| crystal | space group | theory | result |
|---|---|---|---|
| monoclinic manganese chromium oxide Mn2Cr3O12 | P21/c | r2SCAN+U | magnetization M 0.00 μB per atom |
| orthorhombic intermetallic HfZrCo2Zn | Imm2 | DFT-r2SCAN | normalized volume derivative of the magnetic moment, (V/M)(dM/dV) 2.43; bulk modulus B 147 GPa |
| rhombohedral actinium plutonium telluride AcPuTe2 | R-3m | r2SCAN+rVV10 | calculated band gap in the presence of spin-orbit coupling 0.00 eV |
| tetragonal intermetallic La2Au3GaAl4 | P-4m2 | DFT-r2SCAN | unscreened Drude plasma frequency ħω_p 4.76 eV; minimum unscreened plasma energy over polarizations 3.33 eV; lowest plasmon energy 13.02 eV; LSPR quality factor −ε′/ε″ (λ = 633 nm) 0.04; fraction of incident sunlight absorbed by an opaque specimen 41 %; visible transmittance T_vis at a film thickness of 10 nm 26 % |
| monoclinic indium ruthenium iodide In2RuI8 | C2/m | r2SCAN+rVV10 | 5s-projected electron count per In site in the occupied bands 1.1; band center ε_5s − E_VBM of occupied In states -6.39 eV; 5p-projected electron count per In site in the occupied bands 1.6; 4d-projected electron count per Ru site in the occupied bands 7.3; band center ε_4d − E_VBM of occupied Ru states -1.46 eV; 5p-projected electron count per I site in the occupied bands 5.1 |
| tetragonal ordered LaRh2Ga1.5Al0.5 | P-4m2 | DFT-r2SCAN | plasma frequency 3.76 eV; Fermi velocity vF (rms) 4.79 ×10⁵ m/s; ρλ 17.3 ×10⁻¹⁶ Ω m²; lowest plasma frequency ωp 2.93 eV; ωp,max 4.12 eV; ρ × λ (best axis) 14.4 ×10⁻¹⁶ Ω m² |
| orthorhombic LiNpSb2O8 | Cmmm | DFT-r2SCAN | calculated VBM–CBM gap 1.03 eV |
| orthorhombic RbCmSiS4 | Pnma | r2SCAN+rVV10 | 4p-projected electron count per Rb site in the occupied bands 6.0; band center ε_4p − E_VBM of occupied Rb states -9.99 eV; Cm 6d electron count per atom (filled states) 1.8; Cm 5f electron count per atom (filled states) 7.1; centre of the filled Cm 5f band with respect to the valence band maximum -2.22 eV; 3p-projected electron count per Si site in the occupied bands 2.2 |